{"formula": "orthorhombic Cd2CuHgTe4", "sg": "Pmm2, no. 25", "xc": "r2SCAN", "energy of formation [eV/atom]": -0.31}
{"formula": "WCrOs", "sg": "Imma", "xc": "r2SCAN", "energy of formation [eV/atom]": 0.19}
{"formula": "orthorhombic NbIrSi", "sg": "Pnma, no. 62", "xc": "PET-MAD-S 1.6 (machine-learned potential)", "energy of formation [eV/atom]": -0.93}
{"formula": "rhombohedral LaLuCu2O6", "sg": "R32, no. 155", "xc": "PBEsol+D3(BJ)", "remark": "doubtful: it includes the strain energy of another functional's geometry", "energy of formation [eV/atom]": -2.02}
{"formula": "trigonal BaCaHg2As2", "sg": "P-3m1, no. 164", "xc": "PET-OMAD-S (machine-learned potential)", "energy of formation [eV/atom]": -0.67}
{"formula": "Sc5OsPd4", "sg": "P4/mmm", "xc": "PBEsol", "energy of formation [eV/atom]": -0.82}
{"formula": "rhombohedral MnRh3O8", "sg": "R-3m, no. 166", "xc": "r2SCAN+rVV10", "remark": "doubtful: it includes the strain energy of another functional's geometry", "energy of formation [eV/atom]": -1.08}
{"formula": "orthorhombic Zr4IrRhCo2", "sg": "Amm2, no. 38", "xc": "vdW-DF-cx", "remark": "doubtful: it includes the strain energy of another functional's geometry", "energy of formation [eV/atom]": -0.57}
{"formula": "trigonal Al4NP2As", "sg": "P3m1, no. 156", "xc": "SG4", "energy of formation [eV/atom]": -0.43}
{"formula": "Ir2Pd2SbAs", "sg": "P4mm", "xc": "HSE06", "energy of formation [eV/atom]": -0.44}
{"formula": "InGaAsSb", "sg": "Pmmm", "xc": "HSE06", "remark": "doubtful: it includes the strain energy of another functional's geometry", "energy of formation [eV/atom]": 0.22}
{"formula": "PdAgBr6", "sg": "C2/m", "xc": "optB88-vdW", "energy of formation [eV/atom]": -0.72}